Computed values

At the r2SCAN level, Ce<sub>5</sub>Si<sub>3</sub> (space group I4/mcm) shows a bulk modulus B<sub>0</sub> of 60 GPa. According to r2SCAN, zinc-blende InP (space group F-43m) has a bulk modulus B<sub>0</sub> of 69 GPa. In experiments on it, the bulk modulus is 71 GPa (cubic).